DFT results

At the AM05 level, RuNiAl2 (space group P4/mmm) (remark: doubtful: it includes the strain energy of another functional's geometry) shows an E_form of -0.68 eV atom⁻¹. At the GGA-PBEsol level, V substituting for Cr (site 1 of 3) in ZrCr3Al2C2 (space group P3m1) (1 in 12) shows a spin polarization around the Fermi energy of 4.51 %. According to r²SCAN, the (10-10) surface plane of W2MoN3 (space group No. 189) (17.2-Å-thick slab) has an E_vac − E_F of 4.64 eV. At the GGA-PBE level, a thin (010)-oriented layer of TiAl2 (thickness ≈ 12 Å, Si substituted for the outermost Al) shows a N(E) within ~0.2 eV of E_F of 0.559 states/eV per atom.